Calculated properties

1. NaBaNb2O6 (P4/mmm): DFT (LDA) D(E) averaged from about 0.2 eV below to about 0.2 eV above EF 0.173 states/eV per atom
2. TiRuNiAl (#216), with the lattice vectors of TiFeNiAl: OFR2 D(E) averaged from about 0.2 eV below to about 0.2 eV above EF 0.692 states/eV per atom, mean Fermi velocity ⟨vF⟩ 3.431 10⁵ m/s, maximum spin magnetic moment on a single atom 0.000 μ_B
3. Sr2SnPbSi (#6), +2.4% (010) biaxial strain: hybrid DFT (HSE06) D(E) averaged from about 0.2 eV below to about 0.2 eV above EF 0.360 states/eV per atom, strain energy 10.46 meV/atom, average in-plane stress (σxx + σyy)/2 (tensile > 0) 2.044 GPa
4. Nb3Zn2In (#123), with the lattice vectors of Hf3Zn2In: hybrid DFT (HSE06) D(E) averaged from about 0.2 eV below to about 0.2 eV above EF 0.422 states/eV per atom
5. LiZrCu4 (#216): r²SCAN+rVV10 D(E) averaged from about 0.2 eV below to about 0.2 eV above EF 0.556 states/eV per atom
6. Nb5Ni (Cmmm), at 15 GPa: DFT-PBEsol D(E) averaged from about 0.2 eV below to about 0.2 eV above EF 0.912 states/eV per atom
7. HfRu2Sn (Fm-3m), on the lattice of TiRu2Sn: SOGGA11 D(E) averaged from about 0.2 eV below to about 0.2 eV above EF 0.104 states/eV per atom
8. Mo3Cu (#223), with the lattice vectors of Mo3Al: DFT (r2SCAN) (remark: doubtful: the average over energy may be far from the value at the Fermi level itself, and can even change the other way) D(E) averaged from about 0.2 eV below to about 0.2 eV above EF 0.761 states/eV per atom
9. strontium tetrasulfide (#10): DFT (r2SCAN) (remark: doubtful) D(E) averaged from about 0.2 eV below to about 0.2 eV above EF 0.427 states/eV per atom
10. Ti3Au2Ga (#123): hybrid DFT (HSE06) D(E) averaged from about 0.2 eV below to about 0.2 eV above EF 0.812 states/eV per atom
11. CuAl2Si (#194): DFT-PBEsol D(E) averaged from about 0.2 eV below to about 0.2 eV above EF 0.405 states/eV per atom
12. Ti3MoSi2 (#65): DFT (r2SCAN) D(E) averaged from about 0.2 eV below to about 0.2 eV above EF 0.801 states/eV per atom, Drude plasma energy ħω_p averaged over directions 3.545 eV, ρ × λ (directional average) 12.49 10⁻¹⁶ Ω m²